Calculated properties

Compound & Theory & Remark & ΔE_sub of O relative to the most stable O state there [eV] & Relative stability of the O interstitial (energy above the lowest-energy O state there) [eV] \\
\hline
O migration in bulk Cu & RPBE & the same calculation in r2SCAN missed its lab check & 0.21 & 0.00 \\